Calculated properties

At the DFT-HSE06 level, Cs2SeS2 (Cmc21) shows a theoretical largest eigenvalue gap in the neighborhood of the Fermi level of 2.193 eV and a theoretical E_LUMO − E_HOMO of 2.193 eV.

At the GAM level, selenium substituting for tellurium (Se(Te)) (6-fold site) in BaAgBiTe₃ (P2₁/m) (4.17% Se) shows a theoretical largest eigenvalue gap in the neighborhood of the Fermi level of 0.904 eV and a theoretical E_LUMO − E_HOMO of 0.904 eV.

At the MS-PBEl level, ordered CdSe₀.₇₅Te₀.₂₅ (Amm2) shows a theoretical largest eigenvalue gap in the neighborhood of the Fermi level of 0.580 eV and a theoretical E_LUMO − E_HOMO of 0.580 eV.

At the PBEsol+D3 level, Cl substituting for N in SiC2N4 (Pn-3m) (1 in 16) shows a theoretical largest eigenvalue gap in the neighborhood of the Fermi level of 3.652 eV and a theoretical E_LUMO − E_HOMO of 3.652 eV.

At the DD-r2SCANH level, a neutral Zn vacancy (site 1 of 2) in Mg3Cd3Zn2S8 (P-4) (32-atom cell) (remark: doubtful: the cell, or its vacuum, may be too small for this result) shows a theoretical largest eigenvalue gap in the neighborhood of the Fermi level of 2.190 eV and a theoretical E_LUMO − E_HOMO of 0.960 eV.

According to DFT-HSE06, silicon substituting for antimony (Si(Sb)) in Ca₃SbBr₃ (Pm-3m) (1 in 4) has a theoretical largest eigenvalue gap in the neighborhood of the Fermi level of 2.036 eV and a theoretical E_LUMO − E_HOMO of 0.000 eV.

According to DFT-HSE06, ordered Ga₀.₅Al₀.₅N (R3m) has a theoretical largest eigenvalue gap in the neighborhood of the Fermi level of 3.898 eV and a theoretical E_LUMO − E_HOMO of 3.898 eV.

At the DFT-HSE06 level, titanium substituting for zirconium (Ti(Zr)) in La₂Zr₂O₇ pyrochlore (1 in 8) shows a theoretical largest eigenvalue gap in the neighborhood of the Fermi level of 5.198 eV and a theoretical E_LUMO − E_HOMO of 5.198 eV.